First-principles data

| Formula | Space group | System | Theory | Result |
|---|---|---|---|---|
| RbRh2TaO6 | R-3 | temperature: 300 | r²SCAN | lattice thermal conductivity in its best direction at 300 K by the Boltzmann equation in r2SCAN 2.43 W/(m K); lattice thermal conductivity in r2SCAN at 300 K in the worst direction 0.81 W/(m K); ratio of the lattice thermal conductivity in r2SCAN at 300 K in the best direction to that in the worst 3.0; mean lattice thermal conductivity with one isotope of each element at 300 K by the Boltzmann equation in r2SCAN 1.89 W/(m K); mean width of the phonons, as a share of their frequency, in r2SCAN at 300 K 4.2 %; share of the lattice thermal conductivity that is tunnelling between modes at 300 K by the Boltzmann equation in r2SCAN 18 % |
| Nowotny–Juza lithium zinc arsenide | - | temperature: 300, grain: 50 | r²SCAN | lattice thermal conductivity in its best direction at 300 K by the Boltzmann equation in r2SCAN 6.59 W/(m K); mean lattice thermal conductivity with one isotope of each element at 300 K by the Boltzmann equation in r2SCAN 6.78 W/(m K); share of the heat-carrying phonons' scattering that is by four-phonon collisions at 300 K by the Boltzmann equation in r2SCAN 9 %; free path beyond which half of the heat is carried at 300 K by the Boltzmann equation in r2SCAN 24.7 nm; share of the lattice thermal conductivity in r2SCAN at 300 K that is left in grains of 50 nm 56 % |
| wolframite-type scandium tantalate | P2/c, #13 | temperature: 300 | r²SCAN | lattice thermal conductivity in its best direction at 300 K by the Boltzmann equation in r2SCAN 11.90 W/(m K); mean lattice thermal conductivity with one isotope of each element at 300 K by the Boltzmann equation in r2SCAN 9.45 W/(m K); share of the heat-carrying phonons' scattering that is by four-phonon collisions at 300 K by the Boltzmann equation in r2SCAN 3 %; free path beyond which half of the heat is carried at 300 K by the Boltzmann equation in r2SCAN 41.9 nm |
| CuAlSi$_{2}$As$_{4}$ | I$\bar{4}$, #82 | temperature: 300 | r²SCAN | lattice thermal conductivity in its best direction at 300 K by the Boltzmann equation in r2SCAN 32.20 W/(m K); lattice thermal conductivity in its worst direction at 300 K by the Boltzmann equation in r2SCAN 28.96 W/(m K); ratio of the best direction's lattice thermal conductivity to the worst's at 300 K by the Boltzmann equation in r2SCAN 1.11; mean lattice thermal conductivity with one isotope of each element at 300 K by the Boltzmann equation in r2SCAN 31.58 W/(m K); mean width of the phonons, as a share of their frequency, at 300 K by the Boltzmann equation in r2SCAN 0.5 %; free path beyond which half of the heat is carried at 300 K by the Boltzmann equation in r2SCAN 352.1 nm |
| lanthanum oxytelluride (La$_{2}$O$_{2}$Te) | I4/mmm, #139 | temperature: 300 | r2SCAN+rVV10 | lattice thermal conductivity in its best direction at 300 K by the Boltzmann equation in r2SCAN 11.15 W/(m K); lattice thermal conductivity in r2SCAN with dispersion forces at 300 K in the worst direction 4.59 W/(m K); ratio of the lattice thermal conductivity in r2SCAN with dispersion forces at 300 K in the best direction to that in the worst 2.4; mean lattice thermal conductivity with one isotope of each element at 300 K by the Boltzmann equation in r2SCAN 9.15 W/(m K); mean width of the phonons, as a share of their frequency, in r2SCAN with dispersion forces at 300 K 1.4 %; share of the lattice thermal conductivity that is tunnelling between modes at 300 K by the Boltzmann equation in r2SCAN 1 % |
| rhombohedral perovskite lanthanum gallate | - | temperature: 300 | r²SCAN | lattice thermal conductivity in its best direction at 300 K by the Boltzmann equation in r2SCAN 3.97 W/(m K); lattice thermal conductivity in its worst direction at 300 K by the Boltzmann equation in r2SCAN 3.05 W/(m K); ratio of the best direction's lattice thermal conductivity to the worst's at 300 K by the Boltzmann equation in r2SCAN 1.30; mean lattice thermal conductivity with one isotope of each element at 300 K by the Boltzmann equation in r2SCAN 3.36 W/(m K); mean width of the phonons, as a share of their frequency, in r2SCAN at 300 K 3.9 %; share of the lattice thermal conductivity that is tunnelling between modes at 300 K by the Boltzmann equation in r2SCAN 16 % |
| SrBe2N2 | I4/mcm | temperature: 300 | r²SCAN | lattice thermal conductivity in its best direction at 300 K by the Boltzmann equation in r2SCAN 19.47 W/(m K); lattice thermal conductivity in r2SCAN at 300 K in the worst direction 7.95 W/(m K); ratio of the lattice thermal conductivity in r2SCAN at 300 K in the best direction to that in the worst 2.4; mean lattice thermal conductivity with one isotope of each element at 300 K by the Boltzmann equation in r2SCAN 15.71 W/(m K); mean width of the phonons, as a share of their frequency, at 300 K by the Boltzmann equation in r2SCAN 1.2 %; share of the lattice thermal conductivity that is tunnelling between modes at 300 K by the Boltzmann equation in r2SCAN 1 % |
| Co$_{2}$UO$_{6}$ | P$\bar{3}$1m, #162 | temperature: 300 | r²SCAN | lattice thermal conductivity in its best direction at 300 K by the Boltzmann equation in r2SCAN 25.16 W/(m K); lattice thermal conductivity in its worst direction at 300 K by the Boltzmann equation in r2SCAN 24.33 W/(m K); ratio of the best direction's lattice thermal conductivity to the worst's at 300 K by the Boltzmann equation in r2SCAN 1.03; mean lattice thermal conductivity with one isotope of each element at 300 K by the Boltzmann equation in r2SCAN 24.91 W/(m K); mean width of the phonons, as a share of their frequency, at 300 K by the Boltzmann equation in r2SCAN 0.7 %; share of the lattice thermal conductivity that is tunnelling between modes at 300 K by the Boltzmann equation in r2SCAN 1 % |
| Au3TaTe4 | P-43m | temperature: 300 | r²SCAN | lattice thermal conductivity in its best direction at 300 K by the Boltzmann equation in r2SCAN 1.70 W/(m K); mean lattice thermal conductivity with one isotope of each element at 300 K by the Boltzmann equation in r2SCAN 1.70 W/(m K); share of the heat-carrying phonons' scattering that is by four-phonon collisions at 300 K by the Boltzmann equation in r2SCAN 17 %; free path beyond which half of the heat is carried at 300 K by the Boltzmann equation in r2SCAN 76.4 nm |
| delafossite AgRhO2 | R-3m | temperature: 300 | r²SCAN | lattice thermal conductivity in its best direction at 300 K by the Boltzmann equation in r2SCAN 72.91 W/(m K); mean lattice thermal conductivity with one isotope of each element at 300 K by the Boltzmann equation in r2SCAN 62.26 W/(m K); share of the heat-carrying phonons' scattering that is by four-phonon collisions at 300 K by the Boltzmann equation in r2SCAN 16 %; free path beyond which half of the heat is carried at 300 K by the Boltzmann equation in r2SCAN 91.2 nm; lattice thermal conductivity along a at 300 K by the Boltzmann equation in r2SCAN 72.91 W/(m K); lattice thermal conductivity along b at 300 K by the Boltzmann equation in r2SCAN 72.91 W/(m K) |
| SrCd2As2 | P-3m1 | temperature: 300, grain: 50 | r²SCAN | lattice thermal conductivity in its best direction at 300 K by the Boltzmann equation in r2SCAN 3.14 W/(m K); mean lattice thermal conductivity with one isotope of each element at 300 K by the Boltzmann equation in r2SCAN 2.91 W/(m K); share of the heat-carrying phonons' scattering that is by four-phonon collisions at 300 K by the Boltzmann equation in r2SCAN 7 %; free path beyond which half of the heat is carried at 300 K by the Boltzmann equation in r2SCAN 44.1 nm; lattice thermal conductivity along a at 300 K by the Boltzmann equation in r2SCAN 3.14 W/(m K); lattice thermal conductivity along b at 300 K by the Boltzmann equation in r2SCAN 3.14 W/(m K) |
| CsNa$_{2}$Ag$_{3}$Sb$_{2}$ | R$\bar{3}$m, #166 | temperature: 300 | r2SCAN+rVV10 | lattice thermal conductivity in its best direction at 300 K by the Boltzmann equation in r2SCAN 0.75 W/(m K); lattice thermal conductivity in its worst direction at 300 K by the Boltzmann equation in r2SCAN 0.62 W/(m K); ratio of the best direction's lattice thermal conductivity to the worst's at 300 K by the Boltzmann equation in r2SCAN 1.20; mean lattice thermal conductivity with one isotope of each element at 300 K by the Boltzmann equation in r2SCAN 0.71 W/(m K); mean width of the phonons, as a share of their frequency, in r2SCAN with dispersion forces at 300 K 5.1 %; share of the lattice thermal conductivity that is tunnelling between modes in r2SCAN with dispersion forces at 300 K 15 % |
| calcium thorium phosphate (CaTh(PO$_{4}$)$_{2}$) | Pc, #7 | temperature: 300 | r²SCAN | lattice thermal conductivity in its best direction at 300 K by the Boltzmann equation in r2SCAN 3.14 W/(m K); mean lattice thermal conductivity with one isotope of each element at 300 K by the Boltzmann equation in r2SCAN 2.45 W/(m K); share of the heat-carrying phonons' scattering that is by four-phonon collisions at 300 K by the Boltzmann equation in r2SCAN 8 %; free path beyond which half of the heat is carried at 300 K by the Boltzmann equation in r2SCAN 18.7 nm |
| LuSF | Pnma, #62 | temperature: 300 | r²SCAN | lattice thermal conductivity in its best direction at 300 K by the Boltzmann equation in r2SCAN 5.15 W/(m K); mean lattice thermal conductivity with one isotope of each element at 300 K by the Boltzmann equation in r2SCAN 4.16 W/(m K); mean width of the phonons, as a share of their frequency, in r2SCAN at 300 K 2.4 %; share of the heat-carrying phonons' scattering that is by four-phonon collisions at 300 K by the Boltzmann equation in r2SCAN 4 %; free path beyond which half of the heat is carried at 300 K by the Boltzmann equation in r2SCAN 35.7 nm |
| Cu4TiS4 | I-42m | - | r²SCAN | lattice thermal conductivity in its best direction at 300 K by the Boltzmann equation in r2SCAN 3.99 W/(m K); free path beyond which half of the heat is carried at 300 K by the Boltzmann equation in r2SCAN 70.5 nm; mean lattice thermal conductivity with one isotope of each element at 300 K by the Boltzmann equation in r2SCAN 3.69 W/(m K); share of the heat-carrying phonons' scattering that is by four-phonon collisions at 300 K by the Boltzmann equation in r2SCAN 13 % |
| Ag2CuAsS4 | Pmn21 | temperature: 300 | r²SCAN | lattice thermal conductivity in its best direction at 300 K by the Boltzmann equation in r2SCAN 0.75 W/(m K); lattice thermal conductivity in its worst direction at 300 K by the Boltzmann equation in r2SCAN 0.49 W/(m K); ratio of the best direction's lattice thermal conductivity to the worst's at 300 K by the Boltzmann equation in r2SCAN 1.51; mean lattice thermal conductivity with one isotope of each element at 300 K by the Boltzmann equation in r2SCAN 0.64 W/(m K); mean width of the phonons, as a share of their frequency, at 300 K by the Boltzmann equation in r2SCAN 6.6 %; share of the lattice thermal conductivity that is tunnelling between modes at 300 K by the Boltzmann equation in r2SCAN 23 % |